Computed values

* [Sc(C₃H₂O₄)(OH)(H₂O)₄](aq), pentagonal bipyramidal, singlet, ligand bound by 2 carboxyl O; ligand, in any protonation state: malonate: ωB97M-V/SMD//B3LYP-D4 with no outer waters intrinsic atomic orbital charge on Sc 1.36 e, intrinsic atomic orbital charge on the malonate ligand -1.43 e, mean intrinsic atomic orbital charge per water ligand 0.15 e, intrinsic atomic orbital charge on the hydroxide ligand -0.52 e, intrinsic atomic orbital charge on the most positive H 0.435 e